DFT results

| formula | symmetry | method | result |
|---|---|---|---|
| monoclinic Ba2MgGa2As4 | #12 | r2SCAN + spin-orbit coupling | SOC-induced valence-band spin splitting 0.00 meV; spin-splitting parameter α of the valence band 0.00 eV Å; conduction-electron spin splitting 0.00 meV; k-linear conduction-band spin-splitting coefficient 0.00 eV Å |
| monoclinic FeCo2Ni3 | #11 | DFT (r2SCAN) | Fe atomic magnetic moment μ(Fe) 2.96 Bohr magnetons |